Relaxed structures from a DFT study of Pt on Al's site in Al7BN8 (Cm)

They can include metastable forms and reference structures, such as a clean host or a free molecule. Learned potentials proposed many of the starting structures, and made any amorphous part.

A periodic cell (Al41B6N48Pt, atomic moments summing to 0.7 μB), relaxed in r2SCAN with forces of up to 0.25 eV/Å left:
96
Lattice="9.7657 0 0.0055 4.8829 -9.1373 0.0027 -0.0177 0 -10.5579" pbc="T T T"
Al 4.905 -9.123 -10.542
N 12.891 -6.106 -10.522
Al 4.867 -3.04 -10.546
N 8.02 -3.03 -10.536
Al 9.893 -3.035 -10.527
Al 5.017 -0.029 -10.548
Al 7.363 -4.534 -9.662
N 5.515 -7.588 -9.607
N 10.232 -7.569 -9.609
Al 12.215 -7.57 -9.623
Al 2.491 -4.605 -9.639
N 10.372 -4.594 -9.633
N 5.484 -4.537 -9.634
Al 7.389 -1.554 -9.634
Al 2.483 -1.489 -9.606
N 5.512 -1.548 -9.623
N 10.371 -1.487 -9.613
Pt 7.595 -7.414 -9.492
Al 4.953 -4.601 -7.854
Al 9.829 -4.578 -7.855
Al 9.838 -7.673 -7.765
Al 4.968 -7.629 -7.819
N 12.793 -7.52 -7.799
N 3.031 -4.727 -7.79
N 7.917 -4.462 -7.803
N 7.923 -1.673 -7.793
Al 9.836 -1.555 -7.834
Al 4.954 -1.542 -7.848
N 3.043 -1.449 -7.771
N 7.939 -7.903 -7.506
N 5.535 -6.107 -6.981
Al 7.372 -6.123 -6.978
N 10.584 -6.111 -7.004
B 12.219 -6.099 -6.984
Al 2.499 -3.081 -6.968
N 5.707 -3.067 -7.012
B 7.338 -3.059 -6.996
N 10.425 -3.073 -6.987
N 5.564 -0.051 -6.966
N 0.813 -0.039 -6.982
Al 7.398 -0.036 -6.965
B 2.459 -0.066 -6.891
N 12.747 -6.112 -5.394
N 7.868 -3.05 -5.414
Al 4.879 -6.105 -5.268
N 8.019 -6.096 -5.252
Al 5.012 -3.058 -5.256
Al 9.765 -3.06 -5.271
N 2.98 -0.068 -5.317
Al 4.879 -0.035 -5.251
Al 9.891 -6.104 -5.244
N 3.138 -3.07 -5.245
Al 0.127 -0.022 -5.235
N 8.022 -0.017 -5.24
N 10.382 -7.658 -4.359
Al 12.26 -7.662 -4.364
N 5.5 -7.603 -4.358
Al 7.382 -7.601 -4.373
Al 2.501 -4.557 -4.363
N 5.492 -4.602 -4.363
Al 7.37 -4.593 -4.401
N 10.392 -4.557 -4.362
Al 7.385 -1.508 -4.355
Al 2.484 -1.602 -4.33
N 10.37 -1.571 -4.332
N 5.507 -1.523 -4.339
Al 4.957 -7.619 -2.586
Al 9.839 -7.602 -2.586
N 7.927 -7.483 -2.55
N 7.927 -4.644 -2.595
Al 9.845 -4.568 -2.594
Al 4.955 -4.544 -2.587
Al 4.958 -1.537 -2.567
Al 9.839 -1.51 -2.556
N 12.809 -7.744 -2.519
N 3.046 -4.443 -2.518
N 3.039 -1.665 -2.504
N 7.928 -1.382 -2.506
N 5.696 -6.077 -1.772
B 7.343 -6.032 -1.811
N 5.544 -9.124 -1.709
Al 7.381 -9.113 -1.716
N 10.609 -9.129 -1.734
B 12.233 -9.128 -1.729
N 10.451 -6.089 -1.742
Al 12.288 -6.092 -1.704
B 2.46 -3.04 -1.705
N 5.549 -3.043 -1.703
Al 7.391 -3.037 -1.705
N 10.594 -3.044 -1.724
N 7.884 -5.917 -0.371
N 12.757 -9.108 -0.085
Al 9.761 -6.038 -0.056
N 2.985 -3.053 -0.105
Al 5.04 -6.067 -0.002
N 3.194 -0.117 -0.046

A periodic cell (Al41B6N48Pt, charge +2, atomic moments summing to 0.7 μB), relaxed in r2SCAN with forces of up to 0.41 eV/Å left:
96
Lattice="9.7657 0 0.0055 4.8829 -9.1373 0.0027 -0.0177 0 -10.5579" pbc="T T T"
Al 4.867 -3.007 -10.552
N 7.983 -9.124 -10.504
Al 9.873 -9.124 -10.537
N 12.951 -6.088 -10.546
N 8.019 -3.046 -10.527
Al 9.903 -3.035 -10.538
Al 12.311 -7.641 -9.834
Al 7.352 -4.593 -9.796
N 10.329 -7.528 -9.652
N 10.46 -4.577 -9.682
Al 7.361 -1.559 -9.659
N 5.596 -7.581 -9.618
Al 2.546 -4.587 -9.645
N 5.484 -4.512 -9.628
Al 2.443 -1.472 -9.599
N 5.485 -1.509 -9.617
N 10.331 -1.487 -9.607
Pt 7.726 -7.36 -9.425
N 8.078 -5.331 -8.278
N 12.748 -7.861 -8.045
Al 9.817 -4.699 -7.964
Al 4.885 -7.679 -7.865
Al 4.89 -1.464 -7.862
Al 10.716 -7.561 -7.846
Al 5.003 -4.581 -7.836
N 7.859 -1.779 -7.754
Al 9.787 -1.611 -7.848
N 2.987 -1.468 -7.758
N 3.066 -4.668 -7.72
N 7.669 -8.041 -7.544
N 10.435 -9.129 -6.974
N 5.481 -6.147 -6.994
N 10.328 -3.154 -7.03
N 5.691 -2.996 -6.967
N 0.721 -0.093 -6.986
Al 7.425 -0.135 -6.954
Al 7.32 -6.279 -6.943
N 10.725 -5.986 -6.926
Al 2.425 -3.046 -6.946
B 2.38 -0.196 -6.897
B 7.156 -2.69 -6.763
B 12.18 -5.652 -6.722
N 12.751 -6.006 -5.355
N 7.806 -2.988 -5.416
Al 9.725 -9.124 -5.269
Al 4.878 -6.077 -5.259
N 7.993 -6.078 -5.272
Al 9.732 -3.044 -5.286
N 2.943 -0.061 -5.339
N 12.881 -9.123 -5.236
Al 9.857 -6.072 -5.228
N 3.074 -3.028 -5.226
Al 4.935 -3.023 -5.209
Al 0.102 -0.008 -5.222
N 5.48 -7.582 -4.371
Al 7.359 -7.599 -4.371
N 10.367 -7.623 -4.379
Al 12.238 -7.62 -4.368
N 5.474 -4.568 -4.369
Al 7.339 -4.577 -4.399
N 10.355 -4.523 -4.359
Al 2.462 -4.479 -4.284
Al 2.457 -1.558 -4.295
N 10.345 -1.563 -4.344
N 5.468 -1.479 -4.34
Al 7.341 -1.443 -4.303
Al 4.943 -7.607 -2.593
Al 9.848 -7.588 -2.595
N 7.931 -7.478 -2.576
N 7.918 -4.64 -2.603
Al 4.962 -4.527 -2.579
Al 9.827 -4.547 -2.59
Al 4.941 -1.512 -2.555
Al 9.832 -1.498 -2.563
N 12.8 -7.721 -2.54
N 3.05 -4.394 -2.491
N 3.029 -1.624 -2.465
N 7.917 -1.38 -2.517
N 5.707 -6.072 -1.79
B 7.356 -6.076 -1.85
N 10.466 -6.067 -1.768
N 5.547 -9.111 -1.731
Al 7.375 -9.073 -1.698
N 10.588 -9.114 -1.727
Al 12.301 -6.059 -1.725
B 2.457 -3.007 -1.688
N 5.551 -3.022 -1.703
Al 7.389 -3.03 -1.714
N 10.591 -3.023 -1.728
B 7.357 -0.012 -1.742
N 7.916 -5.975 -0.42
N 7.904 -0.033 -0.201
Al 9.805 -6.008 -0.078
N 2.995 -3.001 -0.087
Al 4.954 -9.127 -0.008
Al 5.085 -6.059 -0.019

A periodic cell (Al104B15N120Pt, charge +2, atomic moments summing to 0.7 μB), relaxed in r2SCAN with forces of up to 0.17 eV/Å left:
240
Lattice="9.7746 -9.1373 5.2844 -9.7746 -9.1373 -5.2844 4.8652 -9.1373 -10.5552" pbc="T T T"
Al 0.062 -22.882 -13.135
Al 0.046 -19.81 -13.126
Al -4.792 -16.77 -13.102
N -1.866 -19.767 -13.037
N -2.074 -17.189 -12.816
N 0.814 -21.351 -12.296
N 0.673 -18.305 -12.255
B -2.47 -18.485 -12.18
Al -2.414 -15.421 -12.202
N -4.232 -15.245 -12.236
N 0.947 -15.13 -12.2
N 2.979 -21.354 -10.675
N 2.981 -15.151 -10.65
N -1.958 -12.141 -10.707
N -1.927 -18.365 -10.602
Al -0.029 -18.305 -10.553
Al -0.031 -12.187 -10.586
N 3.175 -24.4 -10.527
Al 0.13 -21.351 -10.536
N 3.136 -18.298 -10.535
Al -4.924 -15.251 -10.533
N -1.761 -15.245 -10.517
Al 0.098 -15.237 -10.496
N 3.095 -12.168 -10.538
Al 2.477 -16.8 -9.661
N 0.602 -10.698 -9.668
N 5.633 -25.868 -9.592
Al 2.515 -22.903 -9.639
N 5.52 -22.828 -9.635
N 0.611 -19.797 -9.638
Al 2.484 -19.799 -9.638
N 5.478 -19.844 -9.634
N -4.291 -16.751 -9.632
Al -2.412 -16.767 -9.621
N 0.6 -16.793 -9.65
N 5.469 -16.732 -9.642
Al -2.438 -13.753 -9.647
N -4.305 -13.741 -9.631
N 0.573 -13.669 -9.636
N 5.484 -13.728 -9.64
Al 2.461 -13.614 -9.581
Al 2.489 -10.67 -9.645
N 5.479 -10.638 -9.615
N 8.103 -23.617 -8.265
Al 5.003 -22.874 -7.851
Al 0.066 -19.834 -7.861
Al 4.911 -19.761 -7.876
Al 0.058 -16.762 -7.861
Al 4.929 -16.763 -7.865
Al 9.839 -16.755 -7.856
Al 0.038 -13.727 -7.854
Al 4.946 -13.716 -7.858
Al -4.839 -10.681 -7.851
Al 0.071 -10.671 -7.881
N 3.077 -22.976 -7.788
Al 9.819 -19.828 -7.845
N 3.022 -19.69 -7.799
N 3.017 -16.889 -7.822
N -1.86 -16.651 -7.797
N 7.92 -16.629 -7.813
N 7.917 -13.869 -7.798
N -1.873 -13.844 -7.819
Al -4.845 -13.713 -7.844
N 3.026 -13.586 -7.788
N -6.748 -10.778 -7.779
N 3.014 -10.808 -7.805
Al 4.917 -10.721 -7.848
N -1.852 -10.566 -7.824
N 3.067 -7.513 -7.806
N 7.865 -19.923 -7.731
N 10.335 -21.406 -7.049
N 0.663 -21.341 -6.991
Al 2.496 -21.338 -6.977
N 5.722 -21.271 -6.976
N 0.807 -18.295 -7.023
B 2.431 -18.293 -7.004
N 5.523 -18.274 -7.002
N 10.583 -18.298 -7.005
Al 7.355 -18.203 -6.967
B -2.453 -15.253 -7
N 10.433 -15.254 -6.984
N -4.083 -15.248 -7.02
N 0.639 -15.242 -7.013
Al 2.479 -15.244 -6.998
N 5.702 -15.246 -7.026
B 7.335 -15.234 -7.007
Al 7.372 -12.257 -6.955
B -7.33 -12.176 -6.98
N -4.247 -12.194 -6.996
Al -2.406 -12.206 -6.992
N 0.804 -12.198 -7.026
B 2.436 -12.19 -6.992
N 5.532 -12.216 -6.99
B -2.425 -9.181 -7.036
N 0.666 -9.16 -7.021
Al 2.506 -9.158 -6.982
N 5.647 -9.218 -6.97
N -4.069 -9.148 -7.027
B 7.175 -20.902 -6.764
N -1.901 -9.216 -5.5
N 2.965 -18.293 -5.42
N 12.788 -18.262 -5.381
N -1.921 -15.25 -5.416
N 7.869 -15.246 -5.407
N -6.793 -12.168 -5.39
N 2.968 -12.19 -5.42
N 2.957 -6.106 -5.384
Al 0.111 -18.292 -5.264
Al 4.858 -18.279 -5.285
N 8.009 -18.276 -5.256
Al 9.887 -18.277 -5.256
Al -0.021 -15.248 -5.294
N 3.128 -15.246 -5.284
Al 5.004 -15.244 -5.273
Al 9.768 -15.243 -5.275
Al -4.894 -12.191 -5.273
N -1.763 -12.219 -5.274
Al 0.112 -12.21 -5.271
Al 4.867 -12.208 -5.279
Al -4.744 -9.162 -5.263
Al 0.013 -9.182 -5.309
Al -9.703 -9.124 -5.264
Al 0.157 -6.109 -5.272
N 3.108 -21.328 -5.239
Al 4.964 -21.329 -5.212
N 8.026 -12.222 -5.239
N 3.111 -9.156 -5.246
Al 4.981 -9.175 -5.216
N -6.635 -9.145 -5.238
Al -2.295 -7.678 -4.557
Al 2.479 -19.826 -4.353
Al -2.405 -16.798 -4.378
N 5.503 -16.793 -4.382
Al 7.378 -16.779 -4.369
N 0.598 -16.744 -4.378
Al 2.477 -16.737 -4.409
N 10.391 -16.741 -4.358
Al 12.265 -16.731 -4.356
N 0.604 -13.753 -4.383
N 10.408 -13.758 -4.351
N -4.284 -13.695 -4.363
Al -2.4 -13.707 -4.373
Al 2.483 -13.746 -4.413
N 5.509 -13.703 -4.382
Al 7.383 -13.704 -4.364
Al -2.38 -10.736 -4.375
N 0.601 -10.666 -4.368
Al 2.485 -10.655 -4.366
N 0.585 -7.672 -4.381
Al 2.466 -7.673 -4.357
N -4.324 -7.56 -4.364
Al 2.472 -4.547 -4.35
N 0.604 -19.829 -4.348
N 5.476 -19.774 -4.349
Al 7.351 -19.726 -4.328
Al 7.365 -10.762 -4.317
N -4.264 -10.689 -4.348
N 5.481 -10.724 -4.339
Al -7.29 -10.631 -4.319
N 0.581 -4.557 -4.345
Pt -6.876 -7.401 -4.144
N -1.927 -7.893 -2.753
Al -4.806 -4.7 -2.696
Al 0.065 -16.779 -2.6
Al 4.961 -16.759 -2.614
Al 9.854 -16.78 -2.585
N 3.047 -16.653 -2.593
N 3.053 -13.819 -2.605
Al 0.076 -13.727 -2.603
Al 4.966 -13.726 -2.618
Al 9.857 -13.709 -2.581
Al 0.093 -10.731 -2.589
Al 4.945 -10.67 -2.568
Al -0.012 -7.684 -2.62
Al -3.879 -7.591 -2.555
Al 4.939 -7.647 -2.568
Al 0.097 -4.585 -2.554
N -1.851 -16.905 -2.531
N 7.937 -16.9 -2.534
N -1.841 -13.642 -2.53
N 7.944 -13.592 -2.524
N -1.822 -10.942 -2.534
N 7.923 -10.818 -2.493
N 3.027 -10.553 -2.515
N 3.021 -7.767 -2.518
N 3.007 -4.46 -2.505
N -1.835 -4.66 -2.45
N 0.831 -15.254 -1.779
B 2.486 -15.253 -1.841
N 5.584 -15.248 -1.781
N 0.661 -18.274 -1.711
Al 2.494 -18.239 -1.701
Al -2.366 -15.266 -1.699
Al 7.414 -15.234 -1.741
N 10.617 -15.245 -1.743
B 12.245 -15.237 -1.709
B -2.411 -12.257 -1.743
N 0.681 -12.231 -1.715
Al 2.519 -12.212 -1.717
N 5.715 -12.204 -1.741
B 7.35 -12.195 -1.713
Al -2.327 -9.382 -1.691
N 0.805 -9.174 -1.749
B 2.44 -9.166 -1.726
N 5.532 -9.158 -1.707
Al 7.374 -9.162 -1.695
N 0.599 -6.156 -1.746
Al 2.462 -6.13 -1.711
Al -2.432 -2.99 -1.7
N 0.819 -3.047 -1.721
B -2.468 -5.646 -1.451
N 3.058 -15.155 -0.419
Al 4.939 -15.181 -0.085
N 7.881 -12.188 -0.104
N 2.962 -9.161 -0.108
Al 0.189 -15.232 -0.007
N 8.047 -15.246 -0.001
Al 0.005 -12.207 -0.008
N 3.159 -12.205 0.038
Al 5.043 -12.192 0.014
Al 9.773 -12.184 0.007
Al 0.149 -9.153 0.014
N 8.01 -9.153 0.028
Al 4.866 -9.149 0.006
Al 0.024 -6.087 0
N 3.114 -6.099 0.011
Al 4.998 -6.104 0.022
Al 0.121 -3.041 0.028
Al 2.51 -13.772 0.758
N 5.59 -13.737 0.866
Al 7.435 -13.748 0.903
Al 2.481 -10.723 0.912
N 5.479 -10.645 0.937
Al 7.373 -10.634 0.918
N 5.488 -7.653 0.919
Al 2.491 -7.591 0.906
Al 2.502 -4.603 0.914
Al 9.846 -10.651 2.714
N 7.919 -10.533 2.765
B 7.362 -9.132 3.555

A periodic cell (Al41B6N48Pt, charge +2, atomic moments summing to 2.4 μB), relaxed in r2SCAN with forces of up to 0.12 eV/Å left:
96
Lattice="9.7657 0 0.0055 4.8829 -9.1373 0.0027 -0.0177 0 -10.5579" pbc="T T T"
Al 4.866 -3.011 -10.551
N 8.035 -9.081 -10.487
Al 9.943 -9.104 -10.533
N 8.016 -3.057 -10.525
Al 9.899 -3.049 -10.539
Al 12.41 -7.643 -9.832
Al 7.358 -4.594 -9.772
N 10.502 -7.546 -9.69
N 10.461 -4.577 -9.675
Al 7.354 -1.573 -9.655
N 5.373 -7.626 -9.643
Al 2.539 -4.578 -9.646
N 5.49 -4.519 -9.631
Al 2.44 -1.457 -9.614
N 5.482 -1.516 -9.616
N 10.335 -1.498 -9.617
Pt 7.758 -7.378 -9.43
N 8.082 -5.292 -8.249
N 12.741 -7.852 -8.004
Al 9.824 -4.692 -7.958
Al 4.866 -7.676 -7.871
Al 10.764 -7.549 -7.873
Al 9.79 -1.609 -7.855
Al 4.894 -1.453 -7.863
Al 5.001 -4.579 -7.839
N 2.984 -1.441 -7.766
N 3.068 -4.656 -7.719
N 7.862 -1.78 -7.749
N 7.628 -7.988 -7.595
N 10.432 -9.113 -6.986
N 5.46 -6.14 -6.989
N 10.336 -3.145 -7.029
Al 2.428 -3.033 -6.952
N 5.69 -2.991 -6.967
N 0.732 -0.092 -6.984
Al 7.292 -6.243 -6.943
N 10.729 -5.979 -6.927
B 2.364 -0.177 -6.912
Al 7.418 -0.138 -6.943
B 7.157 -2.691 -6.763
B 12.18 -5.648 -6.724
N 12.745 -5.997 -5.351
N 7.804 -2.993 -5.414
N 2.935 -0.05 -5.366
Al 9.724 -9.116 -5.285
Al 4.872 -6.071 -5.253
N 7.988 -6.08 -5.273
Al 9.731 -3.042 -5.29
N 12.879 -9.124 -5.227
Al 9.856 -6.076 -5.237
N 3.075 -3.022 -5.232
Al 4.937 -3.023 -5.209
Al 0.099 -0.005 -5.22
N 5.476 -7.58 -4.364
Al 7.353 -7.595 -4.375
N 10.36 -7.624 -4.378
Al 12.233 -7.618 -4.364
N 5.473 -4.567 -4.36
Al 7.336 -4.582 -4.389
N 10.343 -4.523 -4.358
N 10.349 -1.562 -4.35
Al 2.454 -4.471 -4.285
Al 2.459 -1.552 -4.303
N 5.462 -1.472 -4.349
Al 7.335 -1.446 -4.305
Al 4.945 -7.615 -2.582
Al 9.848 -7.592 -2.594
N 7.925 -7.482 -2.562
N 7.912 -4.665 -2.581
Al 9.824 -4.558 -2.582
Al 4.96 -4.532 -2.57
Al 4.94 -1.516 -2.561
Al 9.836 -1.507 -2.569
N 12.804 -7.723 -2.538
N 3.047 -4.392 -2.494
N 3.03 -1.622 -2.471
N 7.921 -1.398 -2.524
N 5.713 -6.078 -1.771
B 7.339 -6.092 -1.829
N 10.457 -6.073 -1.765
N 5.552 -9.126 -1.729
Al 7.376 -9.087 -1.689
N 10.59 -9.123 -1.745
Al 12.29 -6.061 -1.727
B 2.455 -3.009 -1.694
N 5.549 -3.024 -1.702
Al 7.386 -3.039 -1.708
N 10.589 -3.03 -1.729
B 7.352 -0.028 -1.745
N 7.955 -6.002 -0.38
N 7.89 -0.071 -0.216
N 2.993 -2.99 -0.09
Al 5.054 -6.073 -0.003
Al 9.862 -6.049 -0.041
N 12.953 -6.049 -0.008
Al 0.027 -0.015 -0.022

A periodic cell (Al41B6N48Pt, charge +3, net moment 2 μB), relaxed in HSE06 with forces of up to 0.15 eV/Å left:
96
Lattice="9.7657 0 0.0055 4.8829 -9.1373 0.0027 -0.0177 0 -10.5579" pbc="T T T"
Al 4.866 -3.009 -10.554
N 7.995 -9.104 -10.497
Al 9.913 -9.135 -10.549
N 12.951 -6.09 -10.543
N 8.017 -3.05 -10.52
Al 9.901 -3.038 -10.541
Al 12.322 -7.65 -9.845
Al 7.349 -4.585 -9.774
N 10.47 -4.57 -9.676
N 5.646 -7.59 -9.628
N 10.292 -7.535 -9.635
Al 2.552 -4.586 -9.637
N 5.481 -4.514 -9.625
Al 7.36 -1.564 -9.65
Al 2.427 -1.491 -9.602
N 5.481 -1.513 -9.615
N 10.324 -1.487 -9.612
Pt 7.763 -7.437 -9.464
N 8.095 -5.373 -8.302
N 12.754 -7.875 -8.057
Al 9.822 -4.702 -7.963
Al 4.895 -7.672 -7.873
Al 4.897 -1.455 -7.858
Al 10.747 -7.544 -7.835
Al 4.995 -4.57 -7.83
Al 9.784 -1.614 -7.849
N 2.981 -1.444 -7.762
N 3.067 -4.659 -7.711
N 7.858 -1.791 -7.746
N 7.629 -7.999 -7.583
N 10.441 -9.115 -6.98
N 5.467 -6.136 -6.995
N 10.329 -3.152 -7.03
N 5.694 -2.989 -6.963
N 0.744 -0.091 -6.993
Al 7.427 -0.147 -6.952
Al 7.298 -6.242 -6.942
N 10.741 -5.971 -6.917
Al 2.422 -3.037 -6.943
B 2.371 -0.202 -6.918
B 7.155 -2.687 -6.754
B 12.183 -5.628 -6.71
N 12.746 -5.991 -5.354
N 7.802 -2.988 -5.415
N 2.936 -0.048 -5.384
Al 9.726 -9.115 -5.279
Al 4.872 -6.066 -5.255
N 7.991 -6.071 -5.276
Al 9.727 -3.04 -5.287
N 12.883 -9.115 -5.238
Al 9.859 -6.068 -5.227
N 3.076 -3.021 -5.228
Al 4.94 -3.019 -5.206
Al 0.105 -0.001 -5.223
N 5.478 -7.576 -4.37
Al 7.355 -7.59 -4.385
N 10.357 -7.62 -4.374
Al 12.231 -7.614 -4.369
N 5.474 -4.565 -4.358
Al 7.337 -4.578 -4.386
N 10.348 -1.556 -4.351
Al 2.456 -4.467 -4.277
N 10.343 -4.517 -4.35
Al 2.459 -1.552 -4.306
N 5.464 -1.468 -4.346
Al 7.338 -1.437 -4.306
Al 4.937 -7.614 -2.594
Al 9.848 -7.589 -2.59
N 7.918 -7.476 -2.563
N 7.913 -4.676 -2.566
Al 9.83 -4.554 -2.577
Al 4.961 -4.526 -2.573
Al 4.944 -1.515 -2.562
Al 9.832 -1.505 -2.57
N 12.796 -7.729 -2.539
N 3.045 -4.387 -2.48
N 3.029 -1.628 -2.466
N 7.916 -1.383 -2.517
N 5.71 -6.081 -1.781
B 7.325 -6.105 -1.847
N 10.465 -6.074 -1.753
B 7.361 -0.018 -1.756
N 5.543 -9.118 -1.73
Al 7.363 -9.094 -1.722
N 10.595 -9.117 -1.735
Al 12.301 -6.063 -1.726
B 2.455 -3.014 -1.693
N 5.552 -3.022 -1.701
Al 7.387 -3.034 -1.705
N 10.596 -3.025 -1.728
N 7.927 -6 -0.389
N 7.893 -0.042 -0.213
Al 9.831 -6.001 -0.057
N 2.992 -2.998 -0.092
Al 4.944 -9.13 -0.012
Al 5.084 -6.063 -0.01

A periodic cell (Al41B6N48Pt, charge +2, net moment 1 μB), relaxed in HSE06:
96
Lattice="9.7657 0 0.0055 4.8829 -9.1373 0.0027 -0.0177 0 -10.5579" pbc="T T T"
Al 4.864 -3.007 -10.551
N 7.976 -9.102 -10.492
Al 9.869 -9.126 -10.539
N 12.953 -6.089 -10.546
N 8.017 -3.047 -10.524
Al 9.903 -3.033 -10.539
Al 12.311 -7.646 -9.847
Al 7.353 -4.603 -9.8
N 10.462 -4.575 -9.683
Al 7.358 -1.559 -9.657
N 5.632 -7.58 -9.618
N 10.306 -7.528 -9.645
Al 2.546 -4.588 -9.644
N 5.481 -4.512 -9.627
Al 2.444 -1.463 -9.601
N 5.482 -1.507 -9.616
N 10.329 -1.484 -9.608
Pt 7.732 -7.366 -9.424
N 8.08 -5.367 -8.295
N 12.747 -7.876 -8.056
Al 9.814 -4.708 -7.97
Al 4.893 -7.681 -7.875
Al 4.892 -1.46 -7.859
Al 10.733 -7.552 -7.845
Al 5.006 -4.58 -7.833
Al 9.786 -1.616 -7.848
N 2.985 -1.463 -7.755
N 3.068 -4.668 -7.711
N 7.857 -1.791 -7.748
N 7.645 -8.046 -7.565
N 10.438 -9.121 -6.977
N 5.473 -6.148 -6.995
N 10.326 -3.16 -7.034
N 5.694 -2.992 -6.963
N 0.727 -0.098 -6.987
Al 7.426 -0.146 -6.952
Al 7.309 -6.286 -6.946
N 10.736 -5.978 -6.921
Al 2.422 -3.042 -6.944
B 2.378 -0.192 -6.908
B 7.154 -2.686 -6.759
B 12.182 -5.638 -6.717
N 12.748 -5.997 -5.359
N 7.802 -2.987 -5.42
N 2.936 -0.062 -5.353
Al 9.721 -9.121 -5.274
Al 4.876 -6.072 -5.259
N 7.993 -6.077 -5.279
Al 9.729 -3.043 -5.29
N 12.881 -9.119 -5.236
Al 9.859 -6.072 -5.228
N 3.073 -3.025 -5.226
Al 4.937 -3.02 -5.206
Al 0.105 -0.009 -5.223
N 5.478 -7.58 -4.373
Al 7.36 -7.597 -4.377
N 10.364 -7.624 -4.379
Al 12.235 -7.618 -4.367
N 5.472 -4.567 -4.365
Al 7.337 -4.579 -4.396
N 10.35 -4.52 -4.357
Al 2.46 -4.472 -4.278
Al 2.458 -1.556 -4.294
N 10.343 -1.564 -4.345
N 5.465 -1.473 -4.34
Al 7.339 -1.439 -4.304
Al 4.946 -7.608 -2.593
Al 9.849 -7.587 -2.594
N 7.929 -7.475 -2.576
N 7.916 -4.65 -2.598
Al 4.965 -4.527 -2.574
Al 9.827 -4.547 -2.585
Al 4.941 -1.512 -2.554
Al 9.835 -1.497 -2.562
N 12.801 -7.725 -2.539
N 3.05 -4.387 -2.483
N 3.028 -1.627 -2.46
N 7.916 -1.376 -2.515
N 5.713 -6.074 -1.785
B 7.361 -6.082 -1.84
N 10.469 -6.068 -1.766
N 5.55 -9.11 -1.728
Al 7.379 -9.072 -1.691
N 10.593 -9.114 -1.726
Al 12.301 -6.06 -1.725
B 2.46 -3.003 -1.689
N 5.554 -3.021 -1.7
Al 7.391 -3.033 -1.712
N 10.597 -3.022 -1.727
B 7.359 -0.013 -1.747
N 7.916 -5.995 -0.414
N 7.902 -0.037 -0.212
Al 9.801 -6.005 -0.079
N 2.99 -3 -0.089
Al 4.956 -9.12 -0.005
Al 5.09 -6.064 -0.012

A periodic cell (Al41B6N48Pt, charge +1), relaxed in HSE06 with forces of up to 0.32 eV/Å left:
96
Lattice="9.7657 0 0.0055 4.8829 -9.1373 0.0027 -0.0177 0 -10.5579" pbc="T T T"
Al 4.916 -9.09 -10.533
N 7.973 -9.118 -10.518
Al 9.864 -9.129 -10.539
N 12.922 -6.097 -10.53
N 8.016 -3.017 -10.516
Al 9.905 -3.02 -10.535
Al 7.354 -4.586 -9.811
Al 2.553 -4.574 -9.658
N 10.464 -4.57 -9.704
N 5.624 -7.559 -9.607
N 10.212 -7.536 -9.611
Al 12.22 -7.545 -9.624
N 5.49 -4.511 -9.642
Al 2.447 -1.462 -9.599
N 5.479 -1.515 -9.62
Al 7.357 -1.535 -9.63
N 10.331 -1.471 -9.605
Pt 7.729 -7.355 -9.489
N 8.103 -5.369 -8.33
Al 9.865 -4.75 -7.972
Al 4.897 -1.502 -7.857
Al 9.83 -7.661 -7.756
Al 4.995 -7.634 -7.837
N 12.826 -7.502 -7.809
N 3.067 -4.725 -7.786
Al 4.997 -4.593 -7.85
Al 9.812 -1.586 -7.829
N 2.995 -1.486 -7.763
N 7.867 -1.656 -7.73
N 7.939 -8.002 -7.529
N 10.329 -3.174 -7.05
Al 7.364 -6.297 -6.955
N 5.547 -6.109 -6.973
N 10.659 -6.146 -6.997
B 12.251 -6.099 -6.972
Al 2.44 -3.124 -6.98
N 5.729 -2.996 -6.978
N 0.794 -0.069 -6.989
N 5.559 -0.041 -6.962
Al 12.27 -9.085 -6.945
B 2.448 -0.124 -6.922
B 7.174 -2.615 -6.763
N 12.752 -6.095 -5.387
N 7.818 -2.969 -5.432
Al 4.872 -6.096 -5.265
N 8.023 -6.073 -5.27
Al 9.906 -6.089 -5.258
N 3.091 -3.053 -5.253
Al 9.744 -3.056 -5.303
N 2.962 -0.068 -5.336
N 12.891 -9.123 -5.226
Al 4.954 -3.036 -5.222
Al 0.12 -0.011 -5.239
Al 4.859 -0.018 -5.249
N 5.499 -7.594 -4.364
Al 7.38 -7.598 -4.381
N 10.374 -7.644 -4.364
N 5.477 -4.582 -4.373
Al 7.346 -4.575 -4.419
Al 2.487 -4.543 -4.355
N 10.372 -4.535 -4.378
Al 12.252 -7.632 -4.347
Al 2.464 -1.581 -4.32
N 10.345 -1.571 -4.348
N 5.487 -1.503 -4.325
Al 7.362 -1.436 -4.295
Al 4.949 -7.609 -2.591
Al 9.839 -7.585 -2.592
N 7.922 -7.471 -2.575
N 7.921 -4.623 -2.619
Al 4.956 -4.529 -2.587
Al 9.841 -4.547 -2.607
Al 4.944 -1.516 -2.551
Al 9.837 -1.491 -2.559
N 12.8 -7.738 -2.506
N 3.044 -4.408 -2.513
N 3.026 -1.632 -2.481
N 7.921 -1.35 -2.478
B 7.35 -6.062 -1.855
N 5.7 -6.069 -1.789
N 10.466 -6.07 -1.771
N 5.535 -9.107 -1.707
Al 7.367 -9.077 -1.701
N 10.594 -9.109 -1.717
B 12.23 -9.102 -1.708
Al 12.298 -6.07 -1.709
B 2.459 -3.008 -1.706
N 5.554 -3.026 -1.706
Al 7.394 -3.02 -1.708
N 10.595 -3.021 -1.734
N 7.91 -5.942 -0.455
N 12.752 -9.089 -0.072
Al 9.785 -5.995 -0.088
N 2.993 -2.994 -0.117
Al 5.063 -6.064 -0.01
Al 4.882 -3.009 0.001
